Simulation summary

Task: estimate the r²SCAN result for the (211) surface of cubic SrVO3 in Pm-3m.
Answer: γ_surf 1.0 J/m2

Task: estimate the r²SCAN result for Mo2ZnO4 in Ima2.
Answer: density 6.96 g/cc, formation energy with respect to competing phases 67 meV/atom, cohesive energy E_c 5.23 eV atom⁻¹ and electronic density of states at the Fermi level N(E_F) 0.08 per eV per atom